| Compound | System | Method | Remark | Log10 of the reverse rate constant in s⁻¹ (400 °C) |
|---|---|---|---|---|
| bare tungsten(110) | reaction MoOCl4 → MoOCl3* + Cl* at a full inhibitor layer of acetic acid (bound by AcOH → C2H3O2* + ½ H2; 7.4 per nm²), supercell area 1.48 nm², p_gas = 10 Pa | transition-state theory on r²SCAN+rVV10 | not checked against measurements; each molecule is taken to wait as the bound ion; from a constrained structure, not a true saddle; the inhibitors move aside, over an unknown barrier; the top may be a constrained point on the way into the layer; with estimated vibrations | 1.9 |